Calculated properties

## Ga4SeS3 (#12)
rVV10 results
remark: without LO-TO splitting
highest zone-center phonon: 342 cm⁻¹

## La3CoGa3Sn2 (P-62m)
PET-OMat-S (machine-learned potential) results
remark: without LO-TO splitting
highest zone-center phonon: 167 cm⁻¹

## La4Bi2AsN2 (#12)
DFT (PBEsol) results
remark: without LO-TO splitting
highest zone-center phonon: 527 cm⁻¹

## CrZn4 (I4/m)
DFT (PBEsol) results
remark: without LO-TO splitting
highest zone-center phonon: 213 cm⁻¹

## Pb2Sn2S3Se (#99)
PET-OMat-S (machine-learned potential) results
remark: without LO-TO splitting
highest zone-center phonon: 214 cm⁻¹

## ScMnGe (P4/nmm)
DFT (r2SCAN) results
remark: doubtful; without LO-TO splitting
highest zone-center phonon: 250 cm⁻¹

## LaHfNbN3 (#11)
SevenNet-l3i5 (machine-learned potential) results
remark: without LO-TO splitting
highest zone-center phonon: 556 cm⁻¹

## Hf2Ir (#139)
MACE-MPA-0 (machine-learned potential) results
remark: without LO-TO splitting
highest zone-center phonon: 170 cm⁻¹

## SrMgTiPt2 (I-4m2)
SevenNet-l3i5 (machine-learned potential) results
remark: without LO-TO splitting
highest zone-center phonon: 282 cm⁻¹

## Pb4SnSe2Te3 (#107)
MACE-MPA-0 (machine-learned potential) results
remark: without LO-TO splitting
highest zone-center phonon: 148 cm⁻¹

## Ag4Al7 (#12)
EAM (force field) results
remark: without LO-TO splitting
highest zone-center phonon: 281 cm⁻¹

## MgHfZn (#129)
DFT (PBEsol) results
remark: without LO-TO splitting
highest zone-center phonon: 258 cm⁻¹

## Y2CuTe (#63)
DFT (PBEsol) results
remark: without LO-TO splitting
highest zone-center phonon: 183 cm⁻¹

## CrFe2Pd8 (#12)
PET-OMat-S (machine-learned potential) results
remark: not the ground state; without LO-TO splitting
highest zone-center phonon: 209 cm⁻¹

## KFeAs (#129)
MACE-MPA-0 (machine-learned potential) results
remark: without LO-TO splitting
highest zone-center phonon: 239 cm⁻¹

## Ni4Al (#87)
PET-OMat-S (machine-learned potential) results
remark: without LO-TO splitting
highest zone-center phonon: 328 cm⁻¹